Computed values

Calculations on a substitutional antimony impurity at the lanthanum site (Sb(La)) in A-lanthanum oxide (+1 charge state, S = 1/2, near-C3v symmetry) with PBEsol on HSE06 geometries (remark: this charge is never the stable one) yield an integrated spin density summed over all La sites of 0.04 electrons, an integrated spin density summed over all O sites of 0.62 electrons and an integrated spin density summed over all Sb sites of 0.33 electrons.